{"formula": "amorphous InGaZnO₄ (a-InGaZnO₄)", "case": "O atom (bonded to 2 In, 1 Ga and 1 Zn; 3.65 Å from the defect) at interstitial H (charge -1; as a hydroxyl; nearest metals Zn at 2.4 Å, Ga at 2.5 Å, Ga at 2.5 Å, In at 2.7 Å and Zn at 3.2 Å)", "xc": "LAK on r2SCAN geometries", "remark": "such values missed their lab check; a learned potential made the glass; metals trap two of the electrons, and in HSE06 such forms are almost never as stable as charge +1; includes a lasting rearrangement of the glass", "C_Q (e²qQ/h) of ¹⁷O [MHz]": 1.61}